Computed values

Formula & Space group & Case & Functional & Remark & Result \\
\hline
gas-phase dissociative ionization e⁻ + Ru(CO)3(thf) → Ru(CO)3 + THF⁺ + 2 e⁻ & - & thf: tetrahydrofuran & ωB97M-V//ωB97X-D3(BJ) & not checked against measurements & thermochemical threshold energy at 0 K 10.44 eV \\
Mo(NH$_2$)(HI)I$_3$* on the Mo/N-terminated β-Mo$_2$N(001) surface & - & - & optB88-vdW//rev-vdW-DF2 & the same calculation in rev-vdW-DF2 missed its lab check; the program warned about an electronic state; some starts fell apart, so it may be short-lived & formation energy (against Mo(s), HI(g), NH3(g) and H2(g)) -7.32 eV \\
monoclinic hafnium oxide & P2$_1$/c & $\mathrm{C_{i}}$ migration, path: the lowest for long-range travel within one plane, charge -2 & r2SCAN & a rival form or path lies close; not checked against measurements & migration volume (positive if pressure raises the barrier) 0.2 Å³; slope of the migration barrier with tensile biaxial strain in the (001) plane 104 meV/%; slope of the migration barrier with tensile strain under uniaxial stress along [100] 58 meV/% \\
gaseous ClCO & - & name: chloroformyl radical & CCSD(T)//ωB97X-D3(BJ) & not checked against measurements & vertical ionization energy 9.92 eV; vertical electron affinity 1.42 eV; adiabatic electron affinity (the anion is in loosely held pieces) 3.46 eV; anion vertical detachment energy (the anion is in loosely held pieces) 3.66 eV \\
SiMe3F adsorbed on α-cristobalite SiO2(101) with 2.4 OSiMe3 and 2.4 OH per nm² & - & molecular adsorption, coverage 0.61 nm⁻² & r2SCAN+rVV10 & distant slab atoms move, so it may depend on the cell's size; one of several forms of this termination & deformation energy of the surface 0.15 eV; deformation energy of the adsorbate 0.02 eV; interaction energy of the deformed adsorbate and surface -0.61 eV; nonlocal dispersion term of the adsorption energy -0.42 eV \\
elementary step N(CH$_3$)$_2$* + O* → CH$_3$NCH$_2$* + OH* on W(110) & - & - & optB88-vdW//rev-vdW-DF2 & not checked against measurements & reaction energy (each species adsorbed separately) 0.47 eV \\
zinc-blende gallium arsenide & - & hydrogen interstitial, q = +1, n$_{def}$ = 1 × 10²⁰ cm⁻³, no scattering by free carriers & PBEsol (partly with r2SCAN force constants) + T-matrix and Boltzmann transport & the same calculation in r2SCAN missed its lab check on dopants that give free carriers; the defect's scattering is probably a little low; from a small supercell, whose images affect the defect strongly; rough, as an atom is too loosely held to be harmonic & lattice thermal conductivity at 200 K 28.8 W/(m K); lattice thermal conductivity at 400 K 16.0 W/(m K); lattice thermal conductivity at 600 K 11.1 W/(m K) \\
low-density non-crystalline InGaZnO$_4$ (mass density 5.53 g/cm³) & - & In atom (bonded to 5 O; to 4 O without the defect; 3.14 Å from the defect) at interstitial H (charge -1; as a hydroxyl; nearest metals In at 2.5 Å, Ga at 2.5 Å, Ga at 2.6 Å, Zn at 2.6 Å and In at 3.1 Å) & HSE06 on r2SCAN geometries & such values missed their lab check, which had only other elements; a learned potential made the glass; metals trap two of the electrons, and in HSE06 such forms are almost never as stable as charge +1; includes a lasting rearrangement of the glass & quadrupole coupling C_Q of ¹¹⁵In -198 MHz \\
the gas-phase dissociative ionization e⁻ + Hf(CH2tBu)Cl3 → Hf(CH2tBu)Cl2⁺ (rearranged) + Cl + 2 e⁻ & - & - & PBE0-D3(BJ)//ωB97X-D3(BJ) & not checked against measurements & thermochemical threshold energy at 0 K 11.44 eV \\
uncovered (111) face of rhodium & - & Cl atom (bonded to 3 Rh of the surface) of reacted SiCl4 (split into Cl3Si (on Rh) and Cl (on Rh)), θ = 1.01 nm⁻² & RPBE ΔSCF on r2SCAN+rVV10 geometries & its lab check passed, but had no case like this; other products may be lower & core-level Cl 2p3/2 binding energy (from the Fermi level, calibrated to one measured line) 198.71 eV \\
bixbyite indium oxide & Ia$\bar{3}$ & silicon dopant on an indium site next to a native oxygen interstitial, charge +2, spin 1/2, on the In site with 6 O at a mean 2.19 Å, about C1 symmetry, nucleus: In with 6 O at 2.07 to 2.49 Å, 3.09 Å from the atom with the most spin & HSE06 & the isotropic part lacks core polarization & principal ¹¹⁵In hyperfine value (smallest in size) -21.3 MHz; principal ¹¹⁵In hyperfine value (middle in size) -29.3 MHz; principal ¹¹⁵In hyperfine value (largest in size) -29.7 MHz \\
Ti2N & P42/mnm & Ge on Ti's site & r2SCAN & - & magnetic moment of Ge 0.0 μB; relaxation volume 2.4 Å³; shortest Ge-N distance 2.06 Å \\